r2SCAN linear response, Monte Carlo run on Fe4Ni in I4/m, #87, transition: Curie finished: linear-response Curie temperature TC = 1852 K
r2SCAN linear response, Monte Carlo run on FeRh2Cd in P4/mmm, #123, transition: Curie finished: linear-response Curie temperature TC = 918 K
r2SCAN linear response, Monte Carlo run on gupeiite (triiron silicide), transition: Curie finished: linear-response Curie temperature TC = 1089 K [experiment: Curie temperature 570 °C (approximate)]